DFT results

RuB (Immm), Fe substituting for Ru, 25% Fe by HSE06 hybrid DFT -> electronic density of states near the Fermi level (within about 0.4 eV) 0.265 states/eV per atom
Nb13Rh3 (Amm2, #38), neutral Rh-on-Nb antisite defect (site 1 of 7), 32-atom cell, Nb-rich by HSE06 hybrid DFT (remark: doubtful: it includes the strain energy of another functional's geometry) -> energy of formation 0.66 eV